Computed values

HISS run on Ti2RhNiSb2 in R3m, P substituting for Sb (next to 3 Ni, 1 Rh and 6 Ti), 1 in 8 finished: spin polarization ratio near the Fermi energy = 42.66 %, total spin magnetic moment of the cell = 4 μB, largest local magnetic moment (spin contribution) = 0.987 μB
vdW-DF3-opt1 run on Hf₃Ti₇Ga₃Sb₃ in P6̄2m finished: electronic DOS in a window of about ±0.4 eV centered on the Fermi energy = 0.769 states/eV per atom
GGA-PBEsol run on SrAg3Ga2 in P6/mmm, neutral Sr interstitial, 36-atom cell finished: electronic DOS in a window of about ±0.4 eV centered on the Fermi energy = 0.435 states/eV per atom
GGA-PBEsol run on Y₈PtP₃Te₄ in R3̄m, Cl_{Te} center (site 1 of 2), 6.25% Cl finished: electronic DOS in a window of about ±0.4 eV centered on the Fermi energy = 0.507 states/eV per atom
r²SCAN run on η-UO₃ finished: formation energy = -3.22 eV per atom; vs observed: UO3 (γ): formation enthalpy -1223.8 kJ/mol (298.15 K)
GGA-PBEsol run on FeSn₄ in P4/mcc finished: modulus of rigidity (Hill average) = 31.02 GPa, E_VRH = 80.79 GPa, elastic tensor component C11 = 109.6 GPa, elastic tensor component C12 = 37.15 GPa, elastic tensor component C13 = 51.83 GPa, elastic tensor component C33 = 113.8 GPa
HSE run on Pd₃Cu, (0001) film, about 9 Å thick, with Au for the outermost Cu finished: computed band gap = 0.00 eV
DFT-LDA run on Mg₂ZrAu₂Ga₂ in C2/m finished: reflectance at 589 nm = 48.61 %, index of refraction at 589 nm = 3.205, imaginary part of the refractive index at 589 nm = 2.696, index of refraction at 193 nm = 0.969, imaginary part of the refractive index at 193 nm = 1.960
GGA-PBEsol run on CdZn4Se2Te3 in R3m, (11-20) surface, 6.3 Å film finished: surface energy = 0.30 J/m^2
HISS run on Hf₈Ni₄AsP₃ in Cm finished: computed band gap = 0.00 eV
r²SCAN run on Y₄InSeS₂ in I4̄m2 finished: formation energy = -1.78 eV per atom
vdW-DF-cx run on SnS₂ in I4₁/amd, Ge_{S} center, 1 in 16 (remark: doubtful: it includes the strain energy of another functional's geometry) finished: substitutional energy = 2.64 eV
r²SCAN run on Y₅GeTe₄(001) surface in I4/m, 12.0 Å film finished: surface energy = 0.48 J/m^2
HSE run on zinc-blende GaAs in F4̄3m, P_{Ga} center, 1 in 16 (remark: doubtful) finished: computed widest gap in the density of states around EF = 0.525 eV; vs observed: undoped GaAs (sphalerite, F-43m): band gap 1.43 eV (at Γ)
GGA-PBEsol run on SrPtSb in P6̄m2 (remark: doubtful) finished: electronic DOS in a window of about ±0.4 eV centered on the Fermi energy = 0.472 states/eV per atom
r2SCAN+SOC run on Rh₈Pt(110) surface in I4/mmm, 11.4 Å film (remark: doubtful: it includes the strain energy of another functional's geometry) finished: surface energy = 2.68 J/m^2
Stillinger-Weber (force field) run on HgZn₂S₃ in P2₁ finished: wavenumber of the lowest-lying optical phonon at the Brillouin zone centre (negative if imaginary) = 52.87 cm^-1
GGA-PBEsol run on MoPt₃ in Pmmm finished: electronic DOS in a window of about ±0.4 eV centered on the Fermi energy = 0.776 states/eV per atom
HSE run on PdPt₂Sb₂(101̄1) surface in R3̄m, 10.3 Å film finished: computed band gap = 0.00 eV
HSE run on BaIrP in P213, Sb substituting for P, 1 in 16 finished: substitutional energy = 0.95 eV
GGA-PBEsol run on MgVCo₂(110) surface in P4/mmm, 6.1 Å film finished: net magnetic moment μ = 0.04 μB per atom
r2SCAN-L run on β-SeO₂ in Pmc2₁, vanadium-for-Se substitution (site 2 of 2), 1 in 8 finished: total spin magnetic moment of the cell = 1 μB, largest local magnetic moment (spin contribution) = 0.991 μB
WC run on RhNi₄Cu₄(110) surface in I4/mmm, 10.7 Å film finished: net magnetic moment μ = 0.21 μB per atom
GGA-PBEsol run on rock-salt PuBi(110) surface, 13.4 Å film (remark: not the ground state) finished: mean nearest-neighbour (NN) spacing = 3.135 Å, z_max − z_min of the slab's atomic positions = 11.45 Å, separation of the closest pair of atoms = 3.092 Å